Computed values

compound & symmetry & case & functional & remark & result \\
\hline
trigonal Nb$_2$SrBa$_3$O$_9$ & P$\bar{3}$m1, trigonal & Si$_{O}$ center (6-fold site), 1 of 18 replaced & PBE0 & doubtful & computed largest energy gap near the Fermi level 1.112 eV; total spin magnetic moment of the cell 0.500 μ_B; largest atomic spin magnetic moment 0.121 μ_B \\
monoclinic ordered In$_{0.5}$Al$_{0.5}$Se & Cc, monoclinic & - & HSE06 & - & computed bandgap 1.1 eV \\
tetragonal CuHfSc & I4mm, tetragonal & Hf$_{i}^{0}$ center, relative to the pure elements, supercell of 27 atoms & PET-OMat-S (machine-learned potential) & - & defect formation enthalpy ΔH$_f$ 2.9 eV \\
rhombohedral Sc$_2$PTe$_2$ & R$\bar{3}$m, rhombohedral & atomically thin sheet, 1-layer-thick film & vdW-DF-C09 & doubtful & work function φ 5.6 eV \\
triclinic Sc$_5$SeS$_5$ & P$\bar{1}$, triclinic & Hf$_{Sc}$ center (site 2 of 3), 1 of 15 replaced & PBEsol & - & electronic density of states near the Fermi level (within about 0.4 eV) 0.380 states/eV per atom \\
monoclinic ZrMgLi$_2$Se$_4$ & P2/m, monoclinic & - & HSE06 & - & cell volume per atom 20 Å^3/atom \\
hexagonal IrSb & P6$_3$/mmc, hexagonal & - & rMS-RPBEl & - & electronic density of states near the Fermi level (within about 0.4 eV) 0.481 states/eV per atom \\
diamond-cubic Ge & Fd$\bar{3}$m, cubic & Bi$_{Ge}$ center, 1 of 32 replaced & r2SCAN & - & unit-cell edge length a 5.734 Å; average distance from the dopant site to its 4 nearest neighbors 2.722 Å; change in average atomic volume 3.137 % \\
tetragonal Ag$_2$MgSiS$_4$ & I$\bar{4}$2m, tetragonal & - & MS0 & - & electron band mass 0.26 m₀ \\
monoclinic ordered CdSe$_{0.5}$Te$_{0.5}$ & Cm, monoclinic & (010) surface, 8.9 Å thick & HISS & - & computed min. direct gap 2.553 eV \\
orthorhombic ordered PbS$_{0.2}$Se$_{0.8}$ & Immm, orthorhombic & - & BLYP & - & cell volume per atom 32 Å^3/atom \\
Ga$_2$ZnV & - & (100) surface slab, roughly 9 Å in thickness, outermost V sites occupied by Nb & vdW-DF-C09 & - & magnetization M 0.0 μB per atom \\
Sn3Ge3Se5Te & P1 & neutral Sn vacancy (next to 5 Se and 1 Te), 36-atom cell, from the pure elements & r2SCAN+rVV10 & doubtful: it includes the strain energy of another functional's geometry & defect formation enthalpy ΔH$_f$ 1.0 eV \\
tetragonal Bi$_2$Fe & I4/mcm, tetragonal & Sn$_{Bi}$ center, 1 of 16 replaced & rMS-RPBEl & doubtful & total spin magnetic moment of the cell 20.15 μ_B \\
trigonal ordered Cd$_{0.875}$Hg$_{0.125}$S & P3m1, trigonal & V$_{S}^{0}$ center (site 8 of 8), relative to the pure elements, supercell of 48 atoms & r2SCAN & - & defect formation enthalpy ΔH$_f$ 2.3 eV \\
tetragonal NiCuLaGe$_2$ & I$\bar{4}$m2, tetragonal & (100) surface, 6.3 Å thick & PBEsol & - & work function φ 3.9 eV \\
rhombohedral ScYSe$_2$ & R3m, rhombohedral & (11$\bar{2}$0) surface, 3.8 Å thick & r2SCAN+SOC & - & work function φ 3.7 eV \\
trigonal ordered HfTe$_{0.5}$S$_{1.5}$ & P$\bar{3}$m1, trigonal & - & rVV10 & - & mixing enthalpy with respect to P$\bar{3}$m1 HfS$_2$ and P$\bar{3}$m1 HfTe$_2$ 19.49 meV atom⁻¹ \\
tetragonal In$_2$Pd$_9$Sb & P4/mmm, tetragonal & Zn$_{In}$ center, 1 of 8 replaced & r2SCAN & - & unit-cell edge length a 3.989 Å; cell parameter along the c axis 12.02 Å; average distance from the dopant site to its 12 nearest neighbors 2.790 Å; change in average atomic volume -0.708 % \\
Mg2HfO4 & C2/m & (100) surface, 5.3 Å film & HSE06 & - & electron affinity (EA) 1.6 eV \\
trigonal MnBa$_3$Sb$_2$O$_6$ & P$\bar{3}$m1, trigonal & - & r2SCAN & - & cell volume per atom 17 Å^3/atom \\
tetragonal Au$_2$Pd$_5$Fe & I4/mmm, tetragonal & Cr$_{Fe}$ center, 1 of 4 replaced & r2SCAN & - & electronic density of states near the Fermi level (within about 0.4 eV) 0.857 states/eV per atom; spin polarisation of the electronic states near the Fermi level -13.14 %; largest atomic spin magnetic moment 3.802 μ_B \\
CrFeNi6 & P4/mmm & Pt substituting for Ni (next to 2 Cr, 2 Fe and 8 Ni), 1 in 24 & r2SCAN+rVV10 & doubtful: it includes the strain energy of another functional's geometry & substitution energy -0.5 eV \\
tetragonal Al$_3$CoRhRu & P4mm, tetragonal & Ga$_{Al}$ center (next to 4 Rh and 4 Ru), 1 of 12 replaced & r2SCAN & - & electronic density of states near the Fermi level (within about 0.4 eV) 0.363 states/eV per atom \\
chalcopyrite SnZnAs$_2$ & - & Na$_{Zn}$ center, 1 of 8 replaced & PBEsol & doubtful & total spin magnetic moment of the cell 0.112 μ_B; largest atomic spin magnetic moment 0.011 μ_B \\
orthorhombic ordered In$_{0.5}$Sc$_{0.5}$N & Pmc2$_1$, orthorhombic & (010) surface, 12.2 Å thick & r2SCAN & - & computed bandgap 1.5 eV \\
Ge$_9$S$_9$AsSe$_8$ & - & atomically thin sheet, intermediate pair configuration & r2SCAN & - & electronic density of states near the Fermi level (within about 0.4 eV) 0.107 states/eV per atom \\
ZrPdAs & P31m & Ti substituting for Zr, 1 in 9 & PBEsol & - & substitution energy 0.7 eV \\
Hf6CN5 & Cmmm & (010) surface, 6.8 Å film & r2SCAN & doubtful & electronic density of states near the Fermi level (within about 0.2 eV) 0.192 states/eV per atom \\
HNiOCl & R3m & - & HSE06 & - & computed bandgap 4.4 eV \\
monoclinic Bi$_3$La$_6$SbTe$_2$ & C2/m, monoclinic & V$_{Bi}^{0}$ center (site 2 of 2), calculated in a cell of 36 atoms & r2SCAN & - & average outward movement of the atoms coordinating the defect site 0.022 Å; displacement d$_{max}$ of the most displaced host atom 0.053 Å \\
monoclinic ordered Ag$_2$Al$_{0.5}$Ga$_{0.5}$ & Pm, monoclinic & - & r2SCAN & - & electronic density of states near the Fermi level (within about 0.4 eV) 0.279 states/eV per atom; mixing enthalpy with respect to Cmmm Ag$_2$Al and Cmmm Ag$_2$Ga 3.113 meV atom⁻¹ \\